Computed values

crystal & method & result \\
\hline
cubic cadmium sulfide (110) with a hexagonal titanium(10-11) overlayer & r2SCAN+rVV10 & minimum interfacial distance 2.31 angstrom; interface dipole (ID) -0.83 eV \\
cubic gallium phosphide (110) with a hexagonal AuSn(0001) overlayer & r2SCAN+rVV10 & minimum interfacial distance 2.33 angstrom; interface dipole (ID) -0.67 eV \\
orthorhombic calcium chloride (010) with a D03 LaMg3(110) overlayer & r2SCAN+rVV10 & minimum interfacial distance 2.55 angstrom; interface dipole (ID) -0.53 eV \\
rhombohedral Sb2TeSe2(0001) with a tetragonal iron platinum (100) overlayer & r2SCAN+rVV10 & minimum interfacial distance 2.67 angstrom \\
α-Bi2Ti4O11(100) with a tetragonal yttrium disilicide (101) overlayer & r2SCAN+rVV10 & minimum interfacial distance 1.74 angstrom; interface dipole (ID) -0.11 eV \\
tetragonal La2Pd2O5(100) with an orthorhombic AuSn4(001) overlayer & r2SCAN+rVV10 & minimum interfacial distance 2.05 angstrom; interface dipole (ID) 1.22 eV \\
orthorhombic potassium niobate (010) with a cubic Laves phase NdPt2(110) overlayer & r2SCAN+rVV10 & minimum interfacial distance 2.29 angstrom; interface dipole (ID) -0.21 eV \\
cubic LuNiSb(110) with an A15 trichromium silicide (110) overlayer & r2SCAN+rVV10 & minimum interfacial distance 2.45 angstrom; interface dipole (ID) 0.50 eV \\